Calculations on Hf4CN3 (Pm-3m, no. 221) with r2SCAN yield a spectral width of the transparent region above the lowest plasmon frequency of 0.00 eV, a hyperbolic bandwidth of 0.00 eV, a CIE 1976 a,b chroma of 35, a lightness L* of 92, an a* of -10 and a b* of 34. With r2SCAN+rVV10, we obtain for NaSc2HfO2N2 (R-3m) a spectral width of the transparent region above the lowest plasmon frequency of 1.04 eV, a hyperbolic bandwidth of 1.18 eV, a CIE 1976 a,b chroma of 44, a lightness L* of 70, an a* of -8 and a b* of 43. Calculations on Li2Cu4AlSi (P4/mmm, no. 123) with r2SCAN yield a spectral width of the transparent region above the lowest plasmon frequency of 0.00 eV, a hyperbolic bandwidth of 0.00 eV, a CIE 1976 a,b chroma of 32, a lightness L* of 75, an a* of 28 and a b* of 15.